First-principles data

- diamond (C): HSE03 calculated E_g (direct) 6.762 eV [measured: smallest direct gap = 7.3 eV (diamond, Γ25'v to Γ15c)]
- orthorhombic ordered Sc0.4In0.2Ga0.4N in Immm: PET-MAD-S 1.6 (machine-learned potential) ΔH_f -0.90 eV atom⁻¹
- tetragonal ordered BaZr0.5Ti0.5O3 in P4/mmm, -2.4% equibiaxial strain in (110): SevenNet-0+D3(BJ) (machine-learned potential) strain-induced change in total energy 17.96 meV per atom, average in-plane stress (tensile positive) -8.960 GPa
- tetragonal Ga3PAs2 in I-4m2: MACE-MPA-0 (machine-learned potential) K_0 71 GPa